Computed values

Crystal & Case & Theory & Remark & Result \\
\hline
bulk Si (Fd-3m) containing In_Si defects at a site fraction of 0.781% (3.9×10²⁰ cm⁻³) & without spin-orbit coupling, periodic arrangement of neutral dopant atoms, undoped bulk r2SCAN cell dimensions & HSE06 on r2SCAN geometries & not checked against measurements & Fermi level below the valence band edge 0.156 eV; Fermi level below the conduction band edge 1.151 eV \\
2H-phase WSe₂ (P63/mmc) with 2.08% P-for-Se substitution (dopant concentration 6.7×10²⁰ cm⁻³) & neutral dopants periodically arranged in the layered bulk, cell fixed to the undoped r2SCAN+rVV10 one, spin-orbit interaction omitted & r2SCAN on r2SCAN+rVV10 geometries & not checked against measurements & Fermi level below the valence band edge (undoped host with as many holes in rigid bands) 0.294 eV; density of states at the Fermi level (undoped host with as many holes in rigid bands) 5.3e+21 per eV per cm³ \\
ZnSe:As (F-43m, N_As = 6.9×10²⁰ cm⁻³, 3.12% of Se sites) & without spin-orbit coupling, periodic arrangement of neutral dopant atoms, undoped bulk r2SCAN cell dimensions & LAK on r2SCAN geometries & not checked against measurements & Fermi level below the valence band edge (undoped host with as many holes in jellium) 0.140 eV \\
InAlP2 (P-4m2) with C on 1.56% of the P sites (3.4×10²⁰ cm⁻³) & ordered alloy, periodic array of neutral dopants, at the undoped r2SCAN lattice, no spin-orbit coupling & LAK on r2SCAN geometries & not checked against measurements & Fermi level below the valence band edge 0.137 eV; Fermi level below the conduction band edge 2.451 eV \\